Crystal & Symmetry & Method & Remark & Energy liberated by reaction with solid H2O [eV per molecule] \\
\hline
M-yttrium niobate & - & DFT-r2SCAN & - & 0.00 \\
beryllium titanate & R3c & DFT-r2SCAN & the crystal is unstable & 0.75 \\
high-temperature tetragonal niobium oxyphosphate & - & DFT-r2SCAN & - & 0.00 \\
rhombohedral lanthanum gallate & - & DFT-r2SCAN & - & 0.21 \\
scheelite-type yttrium phosphate & - & DFT-r2SCAN & the crystal is unstable & 0.13 \\
Al₃NbV₂O₁₂ & C2/m & DFT-r2SCAN & the crystal is unstable & 0.28 \\
cotunnite-type zirconia & - & DFT-r2SCAN & - & 0.00 \\
ilmenite-type magnesium titanate & - & DFT-r2SCAN & - & 0.01 \\